compound & case & method & remark & core-level O 1s binding-energy shift (relative to its element's mean in the defect-free film) [eV] \\
\hline
InGaZnO₄ with an amorphous structure & O atom (neighbours Ga at 1.87 Å (which has 4 O), Ga at 1.96 Å (5 O), Ga at 2.02 Å (6 O), In at 2.21 Å (6 O)), quenched structure 4, no defects & HSE06 ΔSCF on r²SCAN geometries & not checked against measurements; a learned potential made the glass & -0.13 \\